Computed values

## C_O with added H near the a-Al2O3/a-InGa3Zn2O8 interface, 1.0 Å into the amorphous InGa3Zn2O8 from interface 1
HSE06 hybrid DFT results
remark: one site in one model; one charge is only metastable; the glass itself may hold the carrier; the passivant doesn't stay bonded at the defect; a nearby site is lower; a lower state of another sort isn't counted; includes a wider rearrangement of the stack; an unsure charge correction; its depth differs with its charge; this method missed its lab check
ε(+5/+4) − E_VBM, a-InGa3Zn2O8: 3.79 eV

## C_O with added H near the a-HfO2/a-InGa3Zn2O8 interface, 6.8 Å into the amorphous InGa3Zn2O8 from interface 2
r2SCAN meta-GGA results
remark: one site in one model; one charge is only metastable; includes a wider rearrangement of the stack; an unsure charge correction; its depth differs with its charge; the same calculation in HSE06 missed its lab check
ε(+5/+4) − E_VBM, a-InGa3Zn2O8: 2.90 eV